First-principles data

[r²SCAN] ErAu (Pm-3m), (111) surface, ending in half a plane of Au over Er: workfunction = 3.11 eV